compound; symmetry; theory; bulk modulus [GPa]
Ir₃MgB₂; P6/mmm; r2SCAN; 256
Sc5GeS4; I4/m; r2SCAN; 98
Ca6AuIn2; P42/mnm; r2SCAN; 31
Ga₃ZnRh₄; R3̄m; r2SCAN; 211
ordered In₀.₅Al₀.₅CrO₃; R3; r2SCAN+U; 223
Ca4Bi6O13; Amm2; r2SCAN; 64
Ga₂YLa; Amm2; r2SCAN; 58
PtNiGe; P4/nmm; r2SCAN; 204
ZrI3; P63/mcm; r2SCAN+rVV10; 16
Nb5Ir; Cmmm; r2SCAN; 212
Ni₂GdAs₂; I4/mmm; r2SCAN; 123
BaPdSn2; Cmcm; r2SCAN; 58
C₇H₆CuN₄; Cmcm; r2SCAN+rVV10; 26
ZrHf₄C₄; I4/m; r2SCAN; 201
Zr2Pd2AgAuIn2; P-4m2; r2SCAN; 138
Au₂PdNiO₄; C2/m; r2SCAN+U; 164